First-principles data

crystal; space group; theory; calculated Eg [eV]
BeAl2SiN4; I-42m, #121; r2SCAN; 4.0